DFT results

With TASK, we obtain for an In vacancy close to the interface between HfO₂ and the In-terminated InAs(001) surface (3.5 Å into the InAs from interface 2, the lower cation-terminated (001) face of InAs against HfO2, at a site bonded to 4 As) (remark: one site in one model; not converged with the cell's size; the same calculation in HSE06 missed its lab check) a defect effective U parameter centered on charge state -1 of 0.76 eV.